Simulation summary

We ran HSE06 hybrid DFT on orthorhombic ordered In0.5Al0.5As0.5Sb0.5 in Pmm2 ((001) biaxial strain, ε = -0.5%) and found that its calculated bandgap energy is 0.6 eV. When trigonal TiSiC2 in P3m1 ((0001) biaxial strain, ε = +2.4%) is calculated with WC, the calculated bandgap energy is 1.2 eV.